r²SCAN gives LaMgPt4 (F-43m, no. 216) (remark: metallic, and in good metals electrons carry most of the heat) a κ_e (Wiedemann–Franz, 300 K) of 22 W m⁻¹ K⁻¹, a K/μ of 2.90, a longitudinal speed of sound of 4.12 km s⁻¹, a speed of sound (transverse waves) of 2.00 km s⁻¹, an average elastic wave velocity v_m of 2.25 km s⁻¹, a characteristic Debye temperature Θ of 252 K and a minimum lattice thermal conductivity of 0.64 W m⁻¹ K⁻¹.

r²SCAN predicts that Ca2Ni12P7 (P-6) (remark: metallic, and in good metals electrons carry most of the heat) has a κ_e (Wiedemann–Franz, 300 K) of 7.7 W m⁻¹ K⁻¹, a K/μ of 2.51, a longitudinal speed of sound of 6.30 km s⁻¹, a speed of sound (transverse waves) of 3.21 km s⁻¹, an average elastic wave velocity v_m of 3.60 km s⁻¹, a characteristic Debye temperature Θ of 465 K and a minimum lattice thermal conductivity of 1.3 W m⁻¹ K⁻¹.

r²SCAN gives HoVB4 (Pbam, no. 55) (remark: metallic, and in good metals electrons carry most of the heat) a carrier thermal conductivity LσT at 300 K calculated with PBEsol of 18 W m⁻¹ K⁻¹, a K/μ of 1.05, a longitudinal speed of sound of 8.27 km s⁻¹, a speed of sound (transverse waves) of 5.36 km s⁻¹, an average elastic wave velocity v_m of 5.88 km s⁻¹, a characteristic Debye temperature Θ of 815 K and a minimum lattice thermal conductivity of 2.3 W m⁻¹ K⁻¹.

r²SCAN predicts that YAgZn4 (P6/mmm, no. 191) (remark: metallic, and in good metals electrons carry most of the heat) has a κ_e (Wiedemann–Franz, 300 K) of 37 W m⁻¹ K⁻¹, a K/μ of 2.25, a longitudinal speed of sound of 4.32 km s⁻¹, a speed of sound (transverse waves) of 2.28 km s⁻¹, an average elastic wave velocity v_m of 2.55 km s⁻¹, a characteristic Debye temperature Θ of 292 K and a minimum lattice thermal conductivity of 0.73 W m⁻¹ K⁻¹.

r²SCAN gives CaRhAl4Si2 (P4/mmm, no. 123) (remark: metallic, and in good metals electrons carry most of the heat) a κ_e (Wiedemann–Franz, 300 K) of 28 W m⁻¹ K⁻¹, a K/μ of 1.67, a longitudinal speed of sound of 7.03 km s⁻¹, a speed of sound (transverse waves) of 4.06 km s⁻¹, an average elastic wave velocity v_m of 4.51 km s⁻¹, a characteristic Debye temperature Θ of 514 K and a minimum lattice thermal conductivity of 1.2 W m⁻¹ K⁻¹.

r²SCAN gives CaZrPt2 (P4/mmm, no. 123) (remark: metallic, and in good metals electrons carry most of the heat) a κ_e (Wiedemann–Franz, 300 K) of 39 W m⁻¹ K⁻¹, a K/μ of 2.52, a longitudinal speed of sound of 3.82 km s⁻¹, a speed of sound (transverse waves) of 1.94 km s⁻¹, an average elastic wave velocity v_m of 2.18 km s⁻¹, a characteristic Debye temperature Θ of 238 K and a minimum lattice thermal conductivity of 0.58 W m⁻¹ K⁻¹.

r²SCAN gives Y3Cu4Ge4 (Immm, no. 71) (remark: metallic, and in good metals electrons carry most of the heat) a κ_e (Wiedemann–Franz, 300 K) of 35 W m⁻¹ K⁻¹, a K/μ of 1.44, a longitudinal speed of sound of 5.41 km s⁻¹, a speed of sound (transverse waves) of 3.24 km s⁻¹, an average elastic wave velocity v_m of 3.59 km s⁻¹, a characteristic Debye temperature Θ of 412 K and a minimum lattice thermal conductivity of 0.98 W m⁻¹ K⁻¹.

r²SCAN gives YTa2Ga4 (I4/mmm, no. 139) (remark: metallic, and in good metals electrons carry most of the heat) a κ_e (Wiedemann–Franz, 300 K) of 24 W m⁻¹ K⁻¹, a K/μ of 1.70, a longitudinal speed of sound of 4.97 km s⁻¹, a speed of sound (transverse waves) of 2.85 km s⁻¹, an average elastic wave velocity v_m of 3.17 km s⁻¹, a characteristic Debye temperature Θ of 361 K and a minimum lattice thermal conductivity of 0.87 W m⁻¹ K⁻¹.

r²SCAN gives V3PdCu (I4mm, no. 107) (remark: metallic, and in good metals electrons carry most of the heat) a κ_e (Wiedemann–Franz, 300 K) of 19 W m⁻¹ K⁻¹, a K/μ of 2.83, a longitudinal speed of sound of 5.42 km s⁻¹, a speed of sound (transverse waves) of 2.66 km s⁻¹, an average elastic wave velocity v_m of 2.98 km s⁻¹, a characteristic Debye temperature Θ of 374 K and a minimum lattice thermal conductivity of 1.1 W m⁻¹ K⁻¹.

r²SCAN gives TaW2Mo5 (I4/mmm, no. 139) (remark: metallic, and in good metals electrons carry most of the heat) a κ_e (Wiedemann–Franz, 300 K) of 160 W m⁻¹ K⁻¹, a K/μ of 2.14, a longitudinal speed of sound of 5.80 km s⁻¹, a speed of sound (transverse waves) of 3.11 km s⁻¹, an average elastic wave velocity v_m of 3.47 km s⁻¹, a characteristic Debye temperature Θ of 411 K and a minimum lattice thermal conductivity of 1.1 W m⁻¹ K⁻¹.

r²SCAN gives Sr2AuAl7 (P-4m2, no. 115) (remark: metallic, and in good metals electrons carry most of the heat) a κ_e (Wiedemann–Franz, 300 K) of 38 W m⁻¹ K⁻¹, a K/μ of 1.77, a longitudinal speed of sound of 5.09 km s⁻¹, a speed of sound (transverse waves) of 2.89 km s⁻¹, an average elastic wave velocity v_m of 3.22 km s⁻¹, a characteristic Debye temperature Θ of 343 K and a minimum lattice thermal conductivity of 0.78 W m⁻¹ K⁻¹.

r²SCAN predicts that YSc3 (P63/mmc) (remark: metallic, and in good metals electrons carry most of the heat) has a carrier thermal conductivity LσT at 300 K calculated with PBEsol of 12 W m⁻¹ K⁻¹, a K/μ of 1.58, a longitudinal speed of sound of 5.26 km s⁻¹, a speed of sound (transverse waves) of 3.09 km s⁻¹, an average elastic wave velocity v_m of 3.42 km s⁻¹, a characteristic Debye temperature Θ of 339 K and a minimum lattice thermal conductivity of 0.71 W m⁻¹ K⁻¹.